Simulation summary

When CdZn5O6 in P3m1, trigonal is calculated with PET-OMat-S (machine-learned potential), the average volume per atom is 13.1 A^3/atom. When Co3Fe in Pm-3m, cubic is calculated with DFT-PBE, the density ρ is 8.665 g/cm3, the avg. NN distance rNN is 2.507 Å, the lattice parameter a is 3.546 Å and the ⟨d⟩ from the Co site to its 12 NNs is 2.507 Å. When RuCo3Si8 in Cmmm, orthorhombic (at a pressure of 2.5 GPa) is calculated with DFT-PBE, the average volume per atom is 13.2 A^3/atom. When AgNiSb2 in P-3m1, trigonal is calculated with DFT (r2SCAN), the calculated band gap is 0.00 eV. We ran DFT-PBE on a sheet of WMoO6 (remark: doubtful) and found that its electron affinity is 6.74 eV. We ran optB88-vdW on HfZrO4 in I41/a, tetragonal (uniaxial [001] strain of +1.5%) and found that its hole effective mass mh* harmonically averaged over directions is 1.264 m0. When WHfS4 in P-6m2, hexagonal ((0001) in-plane biaxial strain of +0.8%) is calculated with rev-vdW-DF2, the lattice parameter a is 3.363 Å, the lattice parameter c is 12.27 Å, the density ρ is 6.782 g/cm3, the avg. NN distance rNN is 2.491 Å, the minimum first-shell distance around W is 2.461 Å and the distance from tungsten to the furthest atom in its first coordination sphere is 2.461 Å. When antiperovskite Cr3GaN in Pm-3m (+3% uniaxial strain along [111], other dimensions held) is calculated with DFT (LDA), the mean density of states in a window of roughly ±0.2 eV centred on EF is 0.999 states/eV per atom, the strain energy per atom is 11.54 meV atom⁻¹ and the longitudinal stress in uniaxial tension (+) or compression (−) is 11.24 GPa.